Calculated properties

PtI3 (C2/c, no. 15), interstitial H atom (H_{i}), at the allowed chemical potentials that minimize its formation energy; r²SCAN+rVV10 with HSE06 band edges; formation energy with Fermi level at valence band top (charge +1) 0.34 eV; formation energy with Fermi level at valence band top (charge 0) 1.32 eV; formation energy with Fermi level at valence band top (charge -1) 2.80 eV
Ba3In(BO3)3 (R-3, no. 148), (10-11) facet, top layer a half layer of InO2, then 2 O, from the bulk band edges; r²SCAN; ionization energy 6.23 eV
beta-GaSe (P63/mmc, no. 194), Sb substituting for Se (Sb_{Se}); r²SCAN+rVV10 with HSE06 band edges; transition level above valence band (0/-1) 0.25 eV; transition level below conduction band (0/-1) 1.63 eV
novgorodovaite (Ca2(C2O4)Cl2·2H2O), (021) facet, top layer O2Cl, then C; r²SCAN; outer atoms move out from slab middle (Cl) 0.18 Å
Bi2TeS2 (R3m, no. 160), Te antisite on the S site (Te_{S}), 3a site (0, 0, 0.83), most favorable growth conditions for the defect; r²SCAN+rVV10 with HSE06 band edges; formation energy with Fermi level in mid gap 0.08 eV
Mg3Al14O24 (Cm, no. 8), Al-site vacancy (V_{Al}), at (0.0, 0.25, 0.38) on the 4b Wyckoff position; r²SCAN with HSE06 band edges; zero phonon line (electron capture at charge -2) 3.32 eV; relaxation energy (electron capture at charge -2) 1.31 eV; mean phonon energy (electron capture at charge -2) 74 meV; lower bound on the Huang Rhys factor (electron capture at charge -2) 17.6; classical barrier to nonradiative capture (electron capture at charge -2) 0.77 eV; emission peak if radiative (electron capture at charge -2) 2.01 eV
Sc5AsS4 (Immm); r²SCAN; volume 18.2 Å³/atom
Ca2Cu9Zn3 (C222, no. 21), neutral Cu-site vacancy (V_{Cu}), 8l site at (0.25, 0.06, 0.75), under Cu-rich conditions; r²SCAN; defect formation energy 0.49 eV